When BaNiGe in C2/m, #12 is calculated with r2SCAN, the intensity reflection coefficient at 450 nm is 38 %, the intensity reflection coefficient at 550 nm is 38 %, the intensity reflection coefficient at 633 nm is 45 % and the intensity reflection coefficient at 650 nm is 46 %. We ran r2SCAN on C15 TiCo2 and found that its intensity reflection coefficient at 450 nm is 57 %, its intensity reflection coefficient at 550 nm is 52 %, its intensity reflection coefficient at 633 nm is 63 % and its intensity reflection coefficient at 650 nm is 64 %. When GaPaCl5 in C2/c, #15 is calculated with r2SCAN+rVV10 shifted to the HSE06 gap, the refractive index at 589 nm at 16° to the c axis is 1.77, the b-axis refractive index at 589 nm is 1.82 and the real part of the refractive index at 589 nm with the electric field 40° off the a axis is 1.85. We ran r2SCAN on Ca7Ga3N2 in Cmmm, #65 and found that its nearest-neighbour bond length d(Ca–N) is 2.31 Å, its shortest Ga–Ga bond length is 2.90 Å and its nearest-neighbour bond length d(Ca–Ga) is 3.16 Å. When HgCdBr3 in C2/m is calculated with r2SCAN+rVV10 shifted to the HSE06 gap, the direct absorption onset at α = 1 μm⁻¹ is 3.57 eV, the calculated absorption onset energy minus bandgap is 0.05 eV, the direct absorption onset at α = 10 μm⁻¹ is 3.83 eV, the α_direct at λ = 589 nm is 0.00 per μm and the theoretical maximum power conversion efficiency of a 0.5 μm thick solar cell from direct absorption is 1.0 %. We ran r2SCAN on BaIr2 in P6/mmm and found that its average Bader volume per Ba atom is 25.9 Å³ and its average Bader volume per Ir atom is 25.9 Å³. When Ir3Sn4 in R-3m is calculated with r2SCAN, the intensity reflection coefficient at 450 nm is 42 %, the intensity reflection coefficient at 550 nm is 47 %, the intensity reflection coefficient at 633 nm is 49 % and the intensity reflection coefficient at 650 nm is 49 %. When U2IrC2 in I4/mmm, #139 is calculated with r2SCAN, the U 6d partial density of states at the Fermi level per eV per U atom is 0.22, the U 5f partial density of states at the Fermi level per eV per U atom is 1.24, the Ir 5d partial density of states at the Fermi level per eV per Ir atom is 0.15 and the C 2p partial density of states at the Fermi level per eV per C atom is 0.074. We ran r2SCAN on SrAuZn in P-6m2 and found that its (ρλ)_max (worst transport axis) is 20.0 ×10⁻¹⁶ Ω m². When LiTaO2F2 in P21/c is calculated with HSE06, the calculated bandgap energy is 5.80 eV. We ran HSE06 on Ba3Mn2PuO9 in P-3m1, #164 and found that its calculated bandgap energy is 0.00 eV. We ran r2SCAN+U on Hg3NpSe2Cl6 in C2/m, #12 and found that its Hg 5d orbital occupancy per atom is 9.9, its DOS-weighted average of E − E_VBM over occupied Hg 5d states is -5.81 eV, its Np 6d orbital occupancy per atom is 2.2, its Np 5f orbital occupancy per atom is 3.8, its DOS-weighted average of E − E_VBM over occupied Np 5f states is -1.02 eV and its Se 4p orbital occupancy per atom is 4.6.